Computed values

[MACE-MPA-0 (machine-learned potential)] LaYAl2O6 (lanthanum yttrium aluminum oxide) (Fm-3m): formation enthalpy = -3.40 eV/atom
[PBEsol] ordered Mg0.5Cd0.25Zn0.25Se (P4/mmm), (110)-plane biaxial strain: -2.25%, cell clamped out of plane (remark: doubtful): density of electronic states g(E) within roughly 0.2 eV on either side of the Fermi level = 0.110 states/eV per atom
[PBE] Ga4AlP5 (Imm2), -2.4% biaxial strain in the (001) plane: average volume per atom = 20.3 A^3/atom
[PBE+D3(BJ)] Mo2Ta2Se3Te5, sheet: calculated electronic band gap = 0.00 eV